DFT results

the Ni-Co-Ga compound Ni3Co3Ga2 (Pmmm) was studied in DFT-r2SCAN, where its density of states within about 0.2 eV of the Fermi level equals 0.644 states/eV per atom, its spin polarisation near the Fermi level equals -68.53 % and its largest spin moment on one atom equals 1.822 μB.

monoclinic BaBiO3 (C2/m) was studied in DFT-PBEsol, where its formation energy equals -1.94 eV/atom.

the Pd-Cd compound Pd7Cd (Fm-3m) (+2.4% biaxial strain parallel to (110)) was studied in DFT-r2SCAN, where its density of states within about 0.2 eV of the Fermi level equals 1.353 states/eV per atom, its energy relative to the unstrained cell equals 13.06 meV/atom and its mean in-plane stress, positive in tension equals 5.666 GPa.

Within HSE06+BSE, C2HgN2 (I-42d) (+4.5% shear strain between [110] and [001]) is found to have a binding energy of the lowest direct exciton of 1.573 eV, an energy of the lowest bright exciton of 5.123 eV and a refractive index at 589 nm with excitons of 1.740. When unstrained C2HgN2 (I-42d) is measured, the refractive index is 1.645 (at 589 nm, 298 K).